Computed values

- BaMg$_2$LaFe (space group P4/mmm): r2SCAN density of states N(E) averaged over approximately E$_F$ ± 0.2 eV 0.843 states/eV per atom
- CoNi2Ge4 (space group R-3m): MACE-MPA-0 (machine-learned potential) E$_f$ -0.18 eV atom⁻¹
- H$_4$Hg$_2$N$_2$BrCl (space group Pmm2), under biaxial strain of +2.4% in the (001) plane: r2SCAN computed direct band gap 2.697 eV
- Co$_2$Cu$_3$In$_5$ (space group P3m1), under an applied pressure of 4 GPa: r2SCAN computed band-gap energy 0.00 eV
- Zr$_3$N$_4$ (space group R-3m): LAK (remark: doubtful: it includes the strain energy of another functional's geometry) E$_f$ -1.72 eV atom⁻¹
- NiPdSi (space group P4/nmm): PBEsol E$_f$ -0.54 eV atom⁻¹
- NbAs (space group I41md), -0.75% uniaxial strain along [110]: PET-OMat-S (machine-learned potential) total energy per atom referenced to zero strain 1.015 meV atom⁻¹, stress along the uniaxial loading direction (positive for tension) -2.373 GPa
- NaFeAlH6 (space group P312), -1.5% biaxial strain in the (0001) plane: B3LYP computed direct band gap 3.589 eV
- ordered Ta$_{0.5}$Nb$_{0.5}$Mo (space group Pmmm), under biaxial strain of -1% in the (010) plane: PBEsol cell volume per atom 16.2 Å^3/atom
- ordered Ba$_{0.5}$Sr$_{0.5}$Sn$_2$O$_3$ (space group Amm2): SevenNet-l3i5 (machine-learned potential) E$_f$ -1.79 eV atom⁻¹
- Rb2K2AgAuP2 (space group Pm): r2SCAN E$_f$ -0.50 eV atom⁻¹
- GeBi$_2$Se$_2$Te$_2$ (space group R-3m): HSE06 computed band-gap energy 0.00 eV